Computed values

monoclinic CaMnF6(010) surface (space group No. 12), d_slab = 5.7 Å by r2SCAN+rVV10 → surface energy per unit area 0.66 J m⁻²
tetragonal RaAgSF(100) surface (space group No. 129), d_slab = 8.6 Å by HSE06 → surface energy per unit area 0.52 J m⁻²
tetragonal Mg4PtCu(100) surface (space group No. 97), d_slab = 12.8 Å by r²SCAN → surface energy per unit area 1.22 J m⁻²
monoclinic Sb5Se5S2(100) surface (space group No. 12), d_slab = 19.7 Å by BEEF-vdW (remark: doubtful: it includes the strain energy of another functional's geometry) → surface energy per unit area 0.29 J m⁻²
tetragonal Mn2CrCGe(100) surface (space group No. 140), d_slab = 5.2 Å by PBEsol (remark: doubtful) → surface energy per unit area 2.30 J m⁻²
L12 zirconium trialuminide(111) surface, d_slab = 9.4 Å by HSE06 (remark: doubtful: it includes the strain energy of another functional's geometry) → surface energy per unit area 1.07 J m⁻²
rhombohedral BeZn3Se4(11-20) surface (space group No. 160), d_slab = 7.8 Å by PBEsol → surface energy per unit area 0.39 J m⁻²
rhombohedral In5N4P(11-20) surface (space group No. 160), d_slab = 7.2 Å by PBEsol → surface energy per unit area 0.97 J m⁻²
tetragonal tantalum diboride(100) surface (space group No. 141), d_slab = 4.8 Å by r²SCAN → surface energy per unit area 2.77 J m⁻²
tetragonal MgSc4Al5(101) surface (space group No. 123), d_slab = 12.5 Å by SOGGA (remark: doubtful: it includes the strain energy of another functional's geometry) → surface energy per unit area 1.62 J m⁻²
tetragonal SrMg4(110) surface (space group No. 87), d_slab = 10.2 Å by PET-OMAD-S (machine-learned potential) → surface energy per unit area 0.62 J m⁻²
Fe3PtNi2 (space group P4/mmm), (110) surface, 7.3 Å film by SevenNet-0 (machine-learned potential) → surface energy per unit area 1.68 J m⁻²
tetragonal Hf5Ru4Zn(101) surface (space group No. 123), d_slab = 12.6 Å by HSEsol (remark: doubtful: it includes the strain energy of another functional's geometry) → surface energy per unit area 3.00 J m⁻²
trigonal BaMnPtO6(11-20) surface (space group No. 149), d_slab = 5.1 Å by r2SCAN+rVV10 → surface energy per unit area 0.99 J m⁻²
orthorhombic Ir5Rh(110) surface (space group No. 38), d_slab = 3.5 Å by r²SCAN (remark: doubtful: it includes the strain energy of another functional's geometry) → surface energy per unit area 2.70 J m⁻²
monoclinic Pt7Ag5(100) surface (space group No. 10), d_slab = 5.9 Å by r²SCAN → surface energy per unit area 1.73 J m⁻²
tetragonal Li2BaSiTe4(100) surface (space group No. 121), d_slab = 3.7 Å by HSEsol (remark: doubtful: it includes the strain energy of another functional's geometry) → surface energy per unit area 0.35 J m⁻²
tetragonal SrFeB(100) surface (space group No. 129), d_slab = 7.4 Å by PET-OMat-S (machine-learned potential) → surface energy per unit area 1.13 J m⁻²
Cs2KNiF6 (space group Fm-3m), (110) surface, 12.5 Å film by PBEsol (remark: doubtful) → surface energy per unit area 0.31 J m⁻²
LaIr2GeSi (space group I4mm), (100) surface, 8.3 Å film by r2SCAN+SOC (remark: doubtful: it includes the strain energy of another functional's geometry) → surface energy per unit area 1.56 J m⁻²
MgAg3Zn3 (space group P63/m), (10-10) surface, 13.0 Å film by r²SCAN → surface energy per unit area 0.99 J m⁻²
orthorhombic ScRhAs(001) surface (space group No. 62), d_slab = 3.7 Å by r²SCAN → surface energy per unit area 1.54 J m⁻²
orthorhombic ordered Mg0.5Hg0.5Te(100) surface (space group No. 31), d_slab = 4.6 Å by PET-MAD-S 1.6 (machine-learned potential) → surface energy per unit area 0.24 J m⁻²
YNi2Zn4 (space group I4/mmm), (100) surface, 9.5 Å film by PET-OMat-S (machine-learned potential) → surface energy per unit area 1.18 J m⁻²
hexagonal ZrCuAl(10-10) surface (space group No. 189), d_slab = 22.7 Å by r2SCAN+D3(BJ)-ATM → surface energy per unit area 2.40 J m⁻²
monoclinic Ca2Pd2Ge(010) surface (space group No. 15), d_slab = 11.2 Å by PBEsol → surface energy per unit area 1.08 J m⁻²
tetragonal PdAg4Zn5(101) surface (space group No. 123), d_slab = 9.1 Å by r²SCAN → surface energy per unit area 1.22 J m⁻²
LaAlSi2 (space group P-3m1), (11-20) surface, 6.2 Å film by PBEsol → surface energy per unit area 1.07 J m⁻²
trigonal Sc2Pd3Al(10-10) surface (space group No. 164), d_slab = 3.9 Å by r²SCAN → surface energy per unit area 1.54 J m⁻²
orthorhombic strontium arsenide(100) surface (space group No. 71), d_slab = 13.7 Å by WC (remark: doubtful: it includes the strain energy of another functional's geometry) → surface energy per unit area 0.75 J m⁻²
orthorhombic NaCoF3(110) surface (space group No. 63), d_slab = 11.4 Å by r²SCAN → surface energy per unit area 0.74 J m⁻²
tetragonal Fr2HgF2Cl2(100) surface (space group No. 139), d_slab = 12.4 Å by PBEsol → surface energy per unit area 0.19 J m⁻²